Calculated properties

optPBE-vdW predicts that a neutral Cu_Ti center in ordered Hf0.5Ti0.5CuGe2 (space group P4mm, #99) (32 atoms per supercell) has a density of electronic states g(E) within roughly 0.4 eV on either side of the Fermi level of 0.387 states/eV per atom.